Computed values

compound & system & method & remark & length of the breaking Ru-C bond in the transition state [angstrom] & carbon-oxygen distance in the activated complex (bond being formed) [angstrom] & magnitude of the TS imaginary frequency with the slab atoms held fixed [cm^-1] & net atomic Bader charges summed over the adsorbate in the transition state [e] & zero-point energy correction to the forward activation energy [eV] \\
\hline
reaction Ru(PhEt)(chd)* + O* → Ru(chd)* + cyclo[C(CH2CH3)CH(O)CHCHCHCH]* on Ru(10-15) & PhEt: ethylbenzene, chd: 1,3-cyclohexadiene & rev-vdW-DF2 & the saddle is only one stage's, and another may be higher; the barrier may be far too high, as the path may not begin at the reactant's lowest pose; the path may not begin at the reactant's pose; DFT didn't follow the whole path & 2.21 & 1.78 & 446 & -1.09 & 0.02 \\